First-principles data

Calculations on arsenic on the gallium site near the Al2O3/arsenic-terminated In0.5Ga0.5As(001) interface (2.3 Å below the upper Al2O3/As-terminated In0.5Ga0.5As(001) interface (interface 1), in the In0.5Ga0.5As) with HSE06 (remark: one site in one model; this method missed its lab check) yield a transition level above valence band of In0.5Ga0.5As (+2/+1) of 0.01 eV and a transition level above valence band of In0.5Ga0.5As (+1/0) of 0.21 eV.
Calculations on an As-vacancy defect near the interface of pseudomorphically strained In0.5Al0.5As on In0.5Ga0.5As(001) (In0.5Al0.5As side of interface 1, d = 5.1 Å, NN = 2 Al + 2 In) with TASK (remark: one site in one model; the same calculation in HSE06 missed its lab check) yield a transition level above valence band of In0.5Ga0.5As (+1/-1) of 0.67 eV.